compound & space group & functional & elastic constant C44 [GPa] & elastic constant C55 [GPa] & elastic constant C66 [GPa] \\
\hline
Na2S·5H2O & Cmcm & r2SCAN+rVV10 & 11.3 & 16.9 & 6.2 \\